Computed values

gaseous CH2CHC(O)CHCHCCH / PBE0-D3(BJ) / shortest C-H bond length: 1.060 Å / longest carbon-hydrogen bond length: 1.09 Å / shortest C-C distance: 1.200 Å / length of the longest C-C bond: 1.48 Å / C-O interatomic distance: 1.22 Å
gaseous AcOtBu⁻, doublet, in loosely held pieces, anion of: tert-butyl acetate / ωB97X-D3(BJ) (remark: the ion is at best metastable) / minimum C-H distance: 1.101 Å / shortest C-C distance: 1.499 Å / minimum C-O distance: 1.257 Å
gaseous NtBu⁺, doublet, rearranged, cation of: tert-butylnitrene / ωB97X-D3(BJ) / minimum C-H distance: 1.097 Å / shortest C-C distance: 1.507 Å / minimum C-N distance: 1.247 Å
gaseous CH2CCHCCH / PBE0-D3(BJ) / shortest C-H bond length: 1.060 Å / longest carbon-hydrogen bond length: 1.09 Å / shortest C-C distance: 1.200 Å / length of the longest C-C bond: 1.42 Å
gaseous CH2ClI⁻, doublet, in loosely held pieces, anion of: chloroiodomethane / ωB97X-D3(BJ) / minimum C-H distance: 1.079 Å / carbon–chlorine distance: 1.706 Å / carbon–iodine distance: 3.899 Å
gaseous cyclo[CH2CH2CH2CH2CHCH] / PBE0-D3(BJ) / shortest C-H bond length: 1.090 Å / longest carbon-hydrogen bond length: 1.10 Å / shortest C-C distance: 1.330 Å / length of the longest C-C bond: 1.52 Å
gaseous Si(CH3)3(N(CH3)2) / PBE0-D3(BJ) / shortest C-H bond length: 1.090 Å / longest carbon-hydrogen bond length: 1.10 Å / C-N interatomic distance: 1.44 Å / Si-N interatomic distance: 1.74 Å / shortest Si-C bond length: 1.870 Å / longest silicon-carbon bond length: 1.88 Å
gaseous cod, cod: 1,5-cyclooctadiene / PBE0-D3(BJ) / shortest C-H bond length: 1.090 Å / longest carbon-hydrogen bond length: 1.10 Å / shortest C-C distance: 1.330 Å / length of the longest C-C bond: 1.53 Å